First-principles data

[SnCl6]²⁻ anion in water, singlet octahedral complex; B3LYP-D4/C-PCM with no outer waters; highest normal-mode frequency (harmonic) 277 cm⁻¹
amorphous InGaZnO4 of low density (5.53 g/cm³), Ga atom (with a share of the trapped electrons; neighbours O at 1.88, 1.92 and 1.95 Å; nearest metal Zn at 2.44 Å; 4.25 Å from the defect) at an O vacancy holding one H (charge -1; as H on metal; the missing O was bonded to 2 In and 1 Zn; nearest metals In at 2.0 Å, In at 2.1 Å, Zn at 2.7 Å, Zn at 3.5 Å and In at 3.6 Å); DFT (r2SCAN) (remark: not checked against measurements; a learned potential made the glass; it may ionize in a larger cell; metals trap two of the electrons, and in HSE06 such forms are almost never as stable as charge +1; without the cell's charged background, about 0.2 eV higher per unit of positive charge; with the core hole its sign may differ); ΔE_B(Ga 1s, initial state) with respect to the pristine-film Ga average -0.36 eV; change in the atom's initial-state Ga 1s binding energy on introducing the defect -0.18 eV
centrosymmetric orthorhombic (Pbcn) HfO2 with La dopants on 6.25% and Ta dopants on 6.25% of the metal sites, zero stress, one Hf28La2Ta2O64 special quasirandom structure (SQS); DFT-PBEsol (remark: not checked against measurements); theoretical energy gap (counting any defect levels) 4.14 eV
Cl⁻ production by DEA to gas-phase GaFCl with GaF as the neutral fragment; ωB97M-V//ωB97X-D3(BJ) (remark: not checked against measurements); thermochemical threshold at 0 K -1.79 eV
bare TiN(100) surface, reaction MoCl5 → MoCl4* + Cl* at a full inhibitor layer of acetic acid (bound by AcOH → C2H3O2* + ½ H2; 5.6 per nm²), cell footprint 1.78 nm², gas pressure set to 10 Pa; transition-state theory on rev-vdW-DF2//r2SCAN+rVV10 (remark: not checked against measurements; a product has no bond to the surface, and might desorb; each molecule is taken to wait as the bound ion; from a constrained structure, not a true saddle; its electronic state is in doubt; the adsorbed precursor is ionized, so this holds only at about one per cell; the product can fall back, so it assumes a further step that takes 1 s; with estimated vibrations); log10 of net reaction events per site per second at 250 °C, disregarding competing reactions -21.1; log10 of net reaction events per site per second at 400 °C, disregarding competing reactions -19.5; log10 of net reaction events per site per second at 550 °C, disregarding competing reactions -18.6
free-standing HfO2 slab (parent phase: polar orthorhombic Pca21, orientation: (101), cation layers: 8), polar c axis, 1 O replaced by 2 Cl apiece on each surface per 36 Å² cell, faces labeled by the as-cut polarization; r2SCAN+rVV10 (remark: not checked against measurements; the film left that phase as it relaxed, and what it became depends on the search); vertical distance from cation layer 7 to cation layer 8, counted from the surface with positive bound charge 1.511 angstrom
amorphous Ga-Zn-O with Ga:Zn = 1:1, Zn atom (bonded to 4 O; to 5 O without the defect; 3.39 Å from the defect) at an O vacancy holding one H (charge +1; as H on metal; the missing O was bonded to 1 Ga and 3 Zn; nearest metals Zn at 1.7 Å, Zn at 1.8 Å, Zn at 2.6 Å, Ga at 3.2 Å and Ga at 3.2 Å); DFT (r2SCAN) (remark: not checked against measurements; a learned potential made the glass; includes a lasting rearrangement of the glass; without the cell's charged background, about 0.2 eV higher per unit of positive charge; with the core hole its sign may differ); ΔE_B(Zn 1s, initial state) with respect to the pristine-film Zn average -0.32 eV; change in the atom's initial-state Zn 1s binding energy on introducing the defect 0.30 eV
Au2Be (I4/mmm), r2SCAN structure; LAK; Sharvin conductance per unit area through the (001) plane 0.834 ×10¹⁵ S/m²; Sharvin conductance per unit area through the (100) plane 0.871 ×10¹⁵ S/m²; Sharvin conductance per unit area through the (110) plane 0.836 ×10¹⁵ S/m²; Sharvin conductance per unit area through the (101) plane 0.861 ×10¹⁵ S/m²; Sharvin conductance per unit area through the (111) plane 0.853 ×10¹⁵ S/m²
amorphous In-Ga-Zn oxide (In:Ga:Zn = 1:1:4), O atom (neighbours Zn at 1.94 Å (which has 4 O), Zn at 1.95 Å (4 O), Zn at 2.01 Å (4 O), Zn at 2.02 Å (3 O); 2.6 Å from the defect) at an O vacancy (charge 0; the missing O was bonded to 1 In and 3 Zn; nearest metals Zn at 1.5 Å, Zn at 1.7 Å, In at 1.9 Å, Zn at 2.5 Å and Zn at 3.6 Å), 1 eV broadening, energy scale calibrated to ZnO's measured peak; LAK with a full core hole on r2SCAN geometries (remark: not checked against measurements; a learned potential made the glass); height of the only peak in the O K-edge absorption cross-section 1.08 Mb
rhombohedral YOF (No. 166), Si interstitial defect; hybrid DFT (HSE06) (remark: this charge state isn't settled); shortest Si–O separation, defect charge +2 1.71 angstrom; shortest Si–O separation, defect charge 0 1.77 angstrom; shortest Si–O separation, defect charge -2 1.77 angstrom; shortest Si–O separation, defect charge -3 1.77 angstrom
Mo(110) (clean surface), reaction MoO2Cl2 → MoO2Cl* + Cl* at a full inhibitor layer of ethanol (bound by EtOH → C2H5O* + ½ H2; 5.9 per nm²), less one molecule per cell,, cell footprint 1.54 nm², gas pressure set to 10 Pa; transition-state theory on optB88-vdW//r2SCAN+rVV10 (remark: not checked against measurements; an unconfirmed saddle; the reference layer relaxed to a lower form; with estimated vibrations); Arrhenius E_a of the reaction from the adsorbed state at 400 °C 0.07 eV; base-10 logarithm of the unimolecular rate constant from the adsorbed state in s⁻¹ at 400 °C 12.7; log10(k_rev/s⁻¹) at 400 °C 12.4; log10 of the forward rate per site in s⁻¹ at 400 °C, ignoring the reverse reaction 4.2
W(110) (clean surface), MoCl5 adsorbed on a full inhibitor layer of trimethoxy(propyl)silane (bound by Si(nPr)(OMe)3 → SiC5H13O2* + CH2O* + ½ H2; 2.0 per nm²), 1.48 nm² surface unit cell; optB88-vdW//r2SCAN+rVV10 (remark: not checked against measurements; the reference layer relaxed to a lower form); molecular ΔE_ads (negative for binding) -2.49 eV
bare α-Al2O3 (0001) substrate, C atom (bonded to 2 F and C, and to Al of the surface) of intact adsorbed hexafluorobutadiene, surface coverage 0.73 nm⁻²; HSE06 ΔSCF on r2SCAN+rVV10 geometries (remark: its lab check passed, but had no case like this); C 1s core-level binding energy (CLBE, from the surface's pre-adsorption vacuum level, aligned to one measured peak) 293.16 eV
Ru2Si (ruthenium silicide) (No. 62), single-crystalline, (101) top surface, in-plane current with I ⟂ [010], specularity parameter p = 0 at all surfaces; r2SCAN + a Boltzmann size-effect model (remark: not checked against measurements; its bulk resistivity comes from a calculation that missed its lab check); resistivity of a 5 nm wide square wire at 295 K 88.5 μΩ cm; resistivity of a 10 nm wide square wire at 295 K 68.5 μΩ cm; resistivity of a 20 nm wide square wire at 295 K 58.8 μΩ cm
amorphous In-Ga-O with In:Ga = 1:1, In atom (bonded to 4 O; 3.87 Å from the defect) at an O vacancy holding one H (charge +1; as H on metal; the missing O was bonded to 2 In and 1 Ga; nearest metals In at 1.8 Å, In at 2.0 Å, Ga at 2.8 Å, In at 3.6 Å and Ga at 3.7 Å); DFT (r2SCAN) (remark: not checked against measurements; a learned potential made the glass; includes a lasting rearrangement of the glass; without the cell's charged background, about 0.2 eV higher per unit of positive charge; with the core hole its sign may differ); ΔE_B(In 1s, initial state) with respect to the pristine-film In average 0.05 eV; change in the atom's initial-state In 1s binding energy on introducing the defect 0.06 eV
near-interface Si2O≡Si• center with added F in Al2O3/Si(001), 0.6 Å deep in Si, interface 1, top Al2O3/Si(001) interface; HISS (remark: one site in one model; the site was built around H, so may be tight; a lower structure may be missing; not checked against measurements); detachment energy of fluorine as a free atom, with the charge state staying at 0 5.89 eV; F detachment energy to a free atom (electron chemical potential at the Si valence band top, positive if bound) 5.23 eV; E_bind (isolated F atom reference, E_F = E_V + E_g/2 of Si, > 0 if bound) 5.89 eV; fluorine binding energy referenced to the free atom for a Fermi level at the silicon conduction band edge (positive when bound) 5.77 eV
amorphous In-Ga-Zn oxide (In:Ga:Zn = 2:1:2), O atom (of a hydroxyl; neighbours Ga at 1.91 Å (which has 4 O), Zn at 2.08 Å (5 O), In at 2.57 Å (6 O); H at 0.997 Å; 1.0 Å from the defect) at interstitial H (charge +1; as a hydroxyl; nearest metals Ga at 2.3 Å, Ga at 2.5 Å, Zn at 2.7 Å, Ga at 3.3 Å and In at 3.3 Å), 1 eV broadening, energy scale calibrated to ZnO's measured peak; r2SCAN with a full core hole (remark: such values missed their lab check; a learned potential made the glass; includes a lasting rearrangement of the glass); O K-edge onset energy (σ = 0.25 Mb) 533.88 eV; E_centroid (O K-edge XAS, 528–548 eV) 539.63 eV; photon energy of the 1st of 2 absorption maxima at the oxygen K edge 538.8 eV; O K-edge absorption peak energy (2nd of 2 peaks) 543.9 eV
freestanding (001) film of orthorhombic TiO2 (brookite, space group Pbca) with a thickness of 6 cation layers, indexed with a = 9.2 Å, b = 5.4 Å, c = 5.1 Å, 2 × (O → 2 F) per 50 Å² surface cell on each side; one-shot HSE06 on r2SCAN+rVV10 orbitals and geometries (remark: not checked against measurements; one-shot gaps come out too wide in this compound; the k-mesh can miss a band edge); E_EA on the high-vacuum-level side of the film 4.65 eV; E_vac − E_CBM on the side where the vacuum level is lower 4.39 eV; theoretical energy gap (counting any surface states) 4.26 eV
silanol-terminated alpha-cristobalite SiO2 (101) surface, 4.9 OH nm⁻², all single silanols, etch step (*O)SiF3 + H2O(g) → *OH + SiF3(OH)(g) (H2O breaking the last Si-O back bond; once the site has reacted with 2 HF), surface unit cell of 1.63 nm²; r2SCAN+rVV10 (remark: this method missed its lab check on barriers); E_a from the adsorbed state 1.34 eV; E_TS relative to the separated reactants 0.64 eV; reverse activation energy from the adsorbed products 0.97 eV
F interstitial in amorphous In-Ga-Zn-O (In:Ga:Zn = 1:3:6), mean across sites, E_F at CBM, reservoir ½F2; DD-PBE0 (remark: a learned potential made the glass; not checked against measurements); E_form, charge state -1 -3.94 eV
adsorbed H atom on the bare (110) surface of niobium, coverage of 0.81 nm⁻²; RPBE; min. d(H–Nb), adsorbate H to surface Nb 2.04 angstrom
Sn-doped m-ZrO2 (P21/c), 37.5 cat% Sn, zero stress, one Zr20Sn12O64 special quasirandom structure (SQS); DFT-PBEsol (remark: not checked against measurements; the monoclinic phase is strongly distorted); theoretical energy gap (counting any defect levels) 3.06 eV
Al7BN8 (Cm), interstitial Mg, an ordered alloy; DFT (r2SCAN) (remark: the guest may have taken a host atom's site; this charge state isn't settled; may be far off, from a poor partition); Bader charge of the Mg atom in charge state -1 1.70 e; Bader charge of the Mg atom in charge state -2 1.70 e
loss of one H atom from adsorbed HN(CH3)2 to the Al/Ir-terminated IrAl(110) surface, leaving N(CH3)2* and H*; r2SCAN+rVV10//rev-vdW-DF2 (remark: the same calculation in rev-vdW-DF2 missed its lab check); forward barrier E_a,fwd, referenced to the adsorbed reactant 1.02 eV; transition-state energy relative to the gas-phase reactant -0.27 eV